Hole carriers in monoclinic AgTiVO5 (space group C2/c) was studied in r2SCAN+SOC (remark: The undoped crystal's own electrons and holes change the coefficient by 10 μV/K or more up to 10¹⁸ per cm³ at 900 K, and the second set's often at heavier doping and lower temperature too. Those values hang on the gap, and on giving electrons and holes the same relaxation time. r2SCAN usually makes a gap too narrow. HSE06 gives these bands a gap of 2.74 eV; The holes are so heavy that they may hop rather than move in bands, which the calculation assumes), where its Seebeck coefficient at 300 K (doping 1e+18 per cm³) equals 772 μV/K, its Seebeck coefficient at 300 K (doping 1e+19 per cm³) equals 574 μV/K, its Seebeck coefficient at 300 K (doping 1e+20 per cm³) equals 375 μV/K and its Seebeck coefficient at 300 K (doping 1e+21 per cm³) equals 172 μV/K.
tetragonal Ba2ThS6 (space group P4_2/nmc) was studied in r2SCAN+rVV10, where its highest phonon frequency equals 502 cm-1, its mean phonon frequency equals 173 cm-1, its Debye temperature of the mean phonon frequency equals 331 K, its widest phonon gap equals 127 cm-1, its zero point energy equals 32.1 meV/atom and its isochoric specific heat at 298 K equals 0.298 J/(g K).